DFT results

When the SrAu2Sn2(100) surface [P4/nmm, tetragonal] (t_film = 4.6 Å) is calculated with DFT-PBEsol, the E_vac − E_F is 3.51 eV.
When FePtPdNi [I-4m2] is calculated with DFT-r2SCAN (remark: doubtful: it includes the strain energy of another functional's geometry), the formation enthalpy is -0.19 eV atom⁻¹.
We ran DFT-r2SCAN on a Pb-for-Sb substitution in Sc4CSb2 [I4/mmm, tetragonal] (1/10 substitution) and found that its substitution energy is 0.74 eV.
When the TiHfCN(110) surface [P4/mmm, tetragonal] (t_film = 8.8 Å) is calculated with BLYP (remark: doubtful: it includes the strain energy of another functional's geometry), the specific surface energy is 1.08 J/m2.
When a Mg-for-Al substitution (site 4 of 6) in Al3AsSb2 [Pm, monoclinic] (1/12 substitution) is calculated with PET-MAD-S 1.6 (machine-learned potential), the substitution energy is 0.10 eV.
We ran DFT (LDA) on Sn substituting for Po in La4PoTe3 [Pm-3m] (1 in 4) (remark: doubtful) and found that its substitution energy is 0.61 eV.
We ran DFT (LDA) on the Y3CuAl3Ge2(10-10) surface [P-62m, hexagonal] (t_film = 18.1 Å) (remark: doubtful: it includes the strain energy of another functional's geometry) and found that its specific surface energy is 1.37 J/m2.
When LaY5Sb3As3 [Cm] is calculated with DFT-r2SCAN, the ρ is 5.767 g/cm3, the mean nearest-neighbour distance is 2.964 Å, the a is 7.464 Å, the lattice parameter b is 12.90 Å, the cell length c is 7.432 Å and the cell angle beta (conventional cell) is 109.2 °.